Computed values

gaseous Sr(allyl)2, name: bis(allyl)strontium; binary-encounter-Bethe (BEB) theory on Hartree-Fock orbitals with an ωB97M-V threshold (remark: not checked against measurements); total cross section for ionization by electron impact at 50 eV 19.1 Å²; total cross section for ionization by electron impact at 70 eV 19.5 Å²; total cross section for ionization by electron impact at 100 eV 18.5 Å²; total cross section for ionization by electron impact at 200 eV 14.1 Å²; total cross section for ionization by electron impact at 500 eV 8.04 Å²; total cross section for ionization by electron impact at 1000 eV 4.82 Å²
clean Si(001)-2×1, strained by +3.0% in its plane, reaction C (adatom) + Si (top layer) → C (top layer) + Si (adatom) (incorporation of an adatom), 2.51 nm² cell; HSE06-D3(BJ)//r2SCAN+rVV10 (remark: not checked against measurements); incorporation energy (negative if favorable) -0.56 eV
gaseous n-C3F7OCF=CF2, name: perfluoro(propyl vinyl ether); B2GP-PLYP-D3(BJ)//ωB97X-D3(BJ); vertical ionization energy 10.52 eV; IE_ad 9.46 eV; electron affinity E(optimized neutral) − E(optimized anion) 0.41 eV
CoAl(110), Al/Co-terminated: cyclo[C(CCH)CCHCHCH]* → cyclo[C(CC)CCHCHCH]* + H*; optB88-vdW//rev-vdW-DF2 (remark: the same calculation in rev-vdW-DF2 missed its lab check); activation energy (E_a) relative to the adsorbed reactant state 1.08 eV
amorphous Ga-Zn oxide (Ga:Zn = 2:1), O atom (bonded to 1 Ga and 3 Zn; 3.75 Å from the defect) at interstitial H (charge -1; as H on metal; nearest metals Zn at 1.7 Å, Zn at 1.8 Å, Zn at 1.9 Å, Ga at 3.1 Å and Ga at 3.5 Å); HSE06 on r2SCAN geometries (remark: such values missed their lab check; a learned potential made the glass; usually not the lowest form at this charge; includes a lasting rearrangement of the glass); NQCC C_Q for ¹⁷O 3.43 MHz
alpha-aluminum oxide, Mg_Al–H_i pair, charge 0, atom: O with 1 H at 1.00 Å, 3 Al at 1.90 to 2.16 Å and 1 Mg at 2.22 Å, 1.0 Å from the defect; HSE06 ΔSCF on r2SCAN geometries (remark: such values missed their lab check); change in oxygen 1s binding energy from its perfect-crystal value 2.01 eV
non-crystalline SiO2 with 4.1 surface OH groups per square nanometer, reaction O-[C6H15Si]* + MoO2Cl2 → O-MoOCl2(O[C6H15Si])* at a full inhibitor layer of butyl(dimethylamino)dimethylsilane (bound by SiMe2(nBu)(NMe2) + H* → SiC6H15* + C2H7N; 2.1 per nm²), 1.45 nm² of surface per supercell; ωB97M-V//r2SCAN+rVV10 (remark: not checked against measurements; one patch of a glass that a learned potential made; the slab has a lower form); E_TS − E(separated reactants) 1.37 eV; ΔE‡ (from the adsorbed state) 1.94 eV; reaction energy from the separated reactants to the adsorbed products -0.42 eV
W (110), bare, tetrakis(ethylmethylamido)hafnium adsorbed on a full inhibitor layer of trimethoxy(propyl)silane (bound by Si(nPr)(OMe)3 → SiC5H13O2* + CH2O* + ½ H2; 2.0 per nm²), 1.48 nm² of surface per supercell; r2SCAN+rVV10; shortest H···H distance between the molecule and an inhibitor 2.11 Å; z-position of the precursor Hf relative to the top heavy atom of the undisturbed layer 1.5 Å; net Bader charge of the adsorbed molecule 0.01 e
rutile (titanium(IV) oxide), substitutional K on the Ti site; DD-RSH-CAM; (-/+) CTL above the VBM 0.93 eV; (-/+) CTL below the CBM 3.15 eV; (3-/-) CTL above the VBM 1.53 eV; (3-/-) CTL below the CBM 2.55 eV
Mn/Ir(111) (single adatom); RPBE (remark: the same calculation in r2SCAN+rVV10 missed its lab check on metal adatoms); adatom binding energy relative to the free atom (negative = bound) -3.285 eV
gaseous SbH2(NCO), name: dihydrido(isocyanato)antimony; ωB97X-D3(BJ); zero-point energy correction 0.743 eV; lowest harmonic vibrational wavenumber 42 cm-1; highest normal-mode frequency (harmonic) 2336 cm-1
free-standing (101) slab of polar orthorhombic (Pca21) ZrO2 with 8 cation layers, polar axis ∥ c, 1 × (O → N at the P+ surface, O → F at the P− surface)/37 Å²; one-shot HSE06 on r2SCAN+rVV10 orbitals and geometries (remark: not checked against measurements; the k-mesh can miss a band edge); E_vac − E_CBM(bulk) at the positive polar face 1.63 eV; bulk-referenced electron affinity (negative polarization face) 2.55 eV